DFT results

Crystal & Symmetry & Case & Functional & Remark & Result \\
\hline
tetragonal Mn$_2$IrCo$_2$PtAl$_2$ & P$\bar{4}$m2, no. 115 & point defect Cu$_{\mathrm{Ir}}$, 1/4 substitution & PBEsol+DMFT & - & maximum long-time d-shell magnetic moment in the paramagnetic phase 3.542 Bohr magnetons; largest instantaneous d-shell magnetic moment 3.700 Bohr magnetons \\
Pd5Au7 & C2/m & (100) surface, 19.3 Å film & PBEsol & - & near-Fermi-level density of states (DOS, window half-width ≈ 0.2 eV) 0.575 states/eV per atom \\
monoclinic PbSnS$_2$(010) surface & C2/m, no. 12 & slab thickness = 12.3 Å & MACE-MPA-0 (machine-learned potential) & doubtful: the cells may differ in a second way, such as a distortion that only some of them made, so their differences needn't come from the stated change & E$_{surf}$ 0.15 J/m² \\
Cs2PbCl2Br2 & I4/mmm & (100) surface, 14.0 Å film & LDA & - & E$_{vac}$ − E$_{VBM}$ 5.44 eV \\